crystal & space group & theory & elastic Debye temperature [K] \\
\hline
KNa₄Br₅ & R3̄m & PBEsol & 203.8 \\
Sn₃Si₂ & Imm2 & PET-OMAD-S (machine-learned potential) & 234.7 \\
Ta₃ZrC₄ & Pmmm & HSE06 & 634.6 \\
RbKAuBi & P2₁/m & BEEF-vdW & 100.3 \\
InAl₃P₂Bi₂ & Amm2 & PET-OMat-S (machine-learned potential) & 250.8 \\
scandium niobate & Pnc2 & PBEsol & 544.7 \\
Sr₂WCO₆ & P1̄ & HSE06 & 392.6 \\
CaPbSe₂ & R3̄m & PBEsol & 242.6 \\